Formula & Symmetry & Functional & Remark & Result \\
\hline
NaCa2SbO & P4/mmm & MACE-MPA-0+D3(BJ) (machine-learned potential) & - & elastic modulus C$_{44}$ 43.57 GPa; Voigt-Reuss-Hill Poisson ratio ν$_{VRH}$ 0.207; longitudinal wave velocity of the polycrystalline aggregate 5.610 km s⁻¹; polycrystalline shear wave velocity 3.410 km s⁻¹; elastic Debye temperature θ$_{D}$ 406.6 K \\
GaNiPt$_{2}$ & P4/mmm, No. 123 & DFT-HSE06 & doubtful: the run may have ended in a false, metastable or unconverged electronic or spin state & elastic modulus C$_{44}$ 92.87 GPa; maximum local spin moment 1.133 Bohr magnetons \\
LaFeGa5 & P4/mmm & PET-OMat-S (machine-learned potential) & not the ground state & elastic modulus C$_{44}$ 53.77 GPa; Voigt-Reuss-Hill Poisson ratio ν$_{VRH}$ 0.222; longitudinal wave velocity of the polycrystalline aggregate 4.547 km s⁻¹; polycrystalline shear wave velocity 2.718 km s⁻¹; elastic Debye temperature θ$_{D}$ 335.0 K \\
FrLi3S2 & P-3m1 & PET-MAD-S 1.6 (machine-learned potential) & - & elastic modulus C$_{44}$ 4.94 GPa; Voigt-Reuss-Hill Poisson ratio ν$_{VRH}$ 0.310; longitudinal wave velocity of the polycrystalline aggregate 2.093 km s⁻¹; polycrystalline shear wave velocity 1.099 km s⁻¹; elastic Debye temperature θ$_{D}$ 113.6 K \\
CuIr & I4$_{1}$/amd, No. 141 & PET-OMat-S (machine-learned potential) & - & elastic modulus C$_{44}$ 123.6 GPa; Voigt-Reuss-Hill Poisson ratio ν$_{VRH}$ 0.338; longitudinal wave velocity of the polycrystalline aggregate 4.652 km s⁻¹; polycrystalline shear wave velocity 2.300 km s⁻¹; elastic Debye temperature θ$_{D}$ 324.5 K \\
InPdAu$_{2}$ & I-4m2, No. 119 & SevenNet-0 (machine-learned potential) & - & elastic modulus C$_{44}$ 15.30 GPa; Voigt-Reuss-Hill Poisson ratio ν$_{VRH}$ 0.451; longitudinal wave velocity of the polycrystalline aggregate 3.204 km s⁻¹; polycrystalline shear wave velocity 0.956 km s⁻¹; elastic Debye temperature θ$_{D}$ 123.6 K \\
W$_{3}$V$_{2}$Ta$_{2}$ & R-3m, No. 166 & SevenNet-0 (machine-learned potential) & - & elastic modulus C$_{44}$ 43.94 GPa; Voigt-Reuss-Hill Poisson ratio ν$_{VRH}$ 0.410; longitudinal wave velocity of the polycrystalline aggregate 4.564 km s⁻¹; polycrystalline shear wave velocity 1.783 km s⁻¹; elastic Debye temperature θ$_{D}$ 238.9 K \\
In3Al2As3Sb2 & R3m & PET-OMat-S+D3(BJ) (machine-learned potential) & - & elastic modulus C$_{44}$ 21.98 GPa; Voigt-Reuss-Hill Poisson ratio ν$_{VRH}$ 0.298; empirically estimated Vickers hardness 3.760 GPa; longitudinal wave velocity of the polycrystalline aggregate 4.156 km s⁻¹; polycrystalline shear wave velocity 2.228 km s⁻¹; elastic Debye temperature θ$_{D}$ 242.0 K \\
LaAg2GeSi & I4mm & SevenNet-l3i5 (machine-learned potential) & - & elastic modulus C$_{44}$ 32.86 GPa; Voigt-Reuss-Hill Poisson ratio ν$_{VRH}$ 0.338; longitudinal wave velocity of the polycrystalline aggregate 4.093 km s⁻¹; polycrystalline shear wave velocity 2.026 km s⁻¹; elastic Debye temperature θ$_{D}$ 246.5 K \\
GaAl4N5 & R3m & PET-OMAD-S+D3(BJ) (machine-learned potential) & - & elastic modulus C$_{44}$ 96.65 GPa; Voigt-Reuss-Hill Poisson ratio ν$_{VRH}$ 0.263; empirically estimated Vickers hardness 16.91 GPa; longitudinal wave velocity of the polycrystalline aggregate 9.427 km s⁻¹; polycrystalline shear wave velocity 5.343 km s⁻¹; elastic Debye temperature θ$_{D}$ 808.1 K \\
InPdAu$_{2}$Cu & P3m1, No. 156 & SevenNet-0 (machine-learned potential) & - & elastic modulus C$_{44}$ 8.51 GPa; Voigt-Reuss-Hill Poisson ratio ν$_{VRH}$ 0.442; longitudinal wave velocity of the polycrystalline aggregate 3.175 km s⁻¹; polycrystalline shear wave velocity 1.022 km s⁻¹; elastic Debye temperature θ$_{D}$ 130.6 K \\
CsKTiF6 & P312 & PET-MAD-S 1.6 (machine-learned potential) & - & elastic modulus C$_{44}$ 8.80 GPa; Voigt-Reuss-Hill Poisson ratio ν$_{VRH}$ 0.361; longitudinal wave velocity of the polycrystalline aggregate 3.014 km s⁻¹; polycrystalline shear wave velocity 1.405 km s⁻¹; elastic Debye temperature θ$_{D}$ 169.0 K \\